Compound	Space group	Case	Method	Remark	Theoretical band gap [eV]	experiment
cubic Ag2O	No. 224	-1.6% (110) biaxial strain	HSE06	doubtful: the step to a band edge, which was taken from another method's bands, may not hold here	1.2	unstrained Ag2O (Pn-3m): band gap = 1.4 eV (direct, approximate)